a-InGaZnO₄ at a low density of 5.53 g/cm³, O atom (bonded to 3 In and 1 Zn at 2.12 to 2.22 Å), pristine structure from quench run 3 by HSE06 on r2SCAN geometries (remark: such values missed their lab check; a learned potential made the glass) => NQCC C_Q for ¹⁷O -2.10 MHz